Simulation summary

C14H10Br2 (P21/c)
functional: PBEsol+D3(BJ)
calculated band gap: 3.41 eV

CdBe7S5Se3 (P3m1)
functional: r2SCAN
calculated band gap: 2.31 eV